First-principles data

According to HSE06 hybrid DFT, the (010) surface of CaCTeO5 [Pbca] (ending in O over Te, from the bulk band edges) has an ionization energy of 7.89 eV.
At the HSE06 hybrid DFT level, the (110) surface of Ca2SbF [Cmce] (ending in F over Ca, from the bulk band edges) shows an ionization energy of 3.27 eV.
According to r2SCAN+U, the Fe<sub>2</sub>Mg<sub>3</sub>O<sub>7</sub>(100) surface [Cmc2<sub>1</sub>] (top layer O, then Mg, from the bulk band edges) has an ionization energy of 5.36 eV.
According to HSE06 hybrid DFT, the (010) surface of Ga3Al2P3S3 [Pmm2] (ending in GaP over GaP and GaP, from the bulk band edges) has an ionization energy of 5.83 eV.
According to HSE06 hybrid DFT, the CuN<sub>3</sub>(100) surface [I4<sub>1</sub>/amd] (top layer N, then CuN, from the bulk band edges) has an ionization energy of 5.58 eV.
At the HSE06 hybrid DFT level, the chalcopyrite Sb<sub>2</sub>SnZn(110) surface (top layer Sb, then ZnSn, from the bulk band edges) shows an ionization energy of 4.77 eV.
At the r2SCAN meta-GGA level, the (010) surface of NH4BePO4 [Pna21] (ending in H over O, H and N, from the bulk band edges) shows an ionization energy of 6.71 eV.
At the r2SCAN meta-GGA level, the F<sub>6</sub>HfPd(0001) surface [R-3] (top layer a half layer of Pd, then 3 F, from the bulk band edges) shows an ionization energy of 8.30 eV.
At the HSE06 hybrid DFT level, the MgO<sub>6</sub>Sr<sub>2</sub>W(001) surface [I4/m] (top layer a half layer of Sr<sub>2</sub>O<sub>2</sub>, then MgWO<sub>4</sub>, from the bulk band edges) shows an ionization energy of 4.88 eV.
According to HSE06 hybrid DFT, the cubic Cl<sub>6</sub>K<sub>2</sub>Te(211) surface [Fm-3m] (top layer a half layer of Cl, then KTeCl (out of K<sub>2</sub>TeCl<sub>2</sub>) and 4 Cl, from the bulk band edges) has an ionization energy of 6.59 eV.
According to HSE06 hybrid DFT, the AgGaSeTe(011) surface [I2<sub>1</sub>2<sub>1</sub>2<sub>1</sub>] (top layer Ag, then Te, from the bulk band edges) has an ionization energy of 5.52 eV.
At the r2SCAN meta-GGA level, the (001) surface of ScGa7N8 [Cm] (ending in Ga2N2 over Ga2N2 and ScGaN2, from the bulk band edges) shows an ionization energy of 5.96 eV.
According to r2SCAN meta-GGA, the β-BaCu<sub>4</sub>S<sub>3</sub>(150) surface (top layer a half layer of Cu, then BaS<sub>3</sub>, from the bulk band edges) has an ionization energy of 3.75 eV.
According to HSE06 hybrid DFT, the CaFe<sub>2</sub>O<sub>12</sub>Si<sub>4</sub>(11-1) surface [C2] (top layer 0.5 Ca (out of CaO), then O, from the bulk band edges) has an ionization energy of 7.79 eV.
At the r2SCAN+rVV10 level, the As<sub>2</sub>OSSr<sub>5</sub>(001) surface [P4/mmm] (top layer SrS, then Sr, from the bulk band edges) shows an ionization energy of 3.77 eV.
According to HSE06 hybrid DFT, the (100) surface of BaSi2O4(OH)2·2H2O [P21/c] (ending in H (out of OH) over half a plane of O2H2, H, O (out of OH) and O, from the bulk band edges) has an ionization energy of 7.20 eV.
According to r2SCAN meta-GGA, the MnSe<sub>4</sub>Zn<sub>3</sub>(001) surface [I-42m] (top layer a half layer of Zn, then 2 Se, from the bulk band edges) has an ionization energy of 5.57 eV.
At the r2SCAN meta-GGA level, the beta-In<sub>2</sub>S<sub>3</sub>(110) surface (top layer a half layer of In, then In<sub>3</sub>S<sub>6</sub>, from the bulk band edges) shows an ionization energy of 6.46 eV.
At the HSE06 hybrid DFT level, the In<sub>2</sub>Te<sub>3</sub>(130) surface [Imm2] (top layer In, then Te, from the bulk band edges) shows an ionization energy of 5.69 eV.
At the HSE06 hybrid DFT level, the (10-11) surface of Ca3SeS2 [P-3m1] (ending in half a plane of Ca over S, Ca and Se, from the bulk band edges) shows an ionization energy of 4.86 eV.
At the r2SCAN meta-GGA level, the Gd<sub>11</sub>O<sub>24</sub>Y<sub>5</sub>(21-1) surface [C2] (top layer 3 O, then 3 O, 3 O, 3 O and 6 Gd, from the bulk band edges) shows an ionization energy of 5.89 eV.
At the r2SCAN+U level, the CaClFeO<sub>2</sub>(001) surface [C2/m] (top layer Cl, then Ca, from the bulk band edges) shows an ionization energy of 6.24 eV.
At the HSE06 hybrid DFT level, the Fe<sub>4</sub>Mn<sub>3</sub>O<sub>24</sub>V<sub>6</sub>(01-1) surface [P-1] (top layer O, then a half layer of Mn<sub>2</sub>O<sub>2</sub> and VO<sub>2</sub>, from the bulk band edges) shows an ionization energy of 7.18 eV.
At the r2SCAN meta-GGA level, the (111) surface of LaY3O6 [Ia-3] (ending in 3 O over 6 O, from the bulk band edges) shows an ionization energy of 5.73 eV.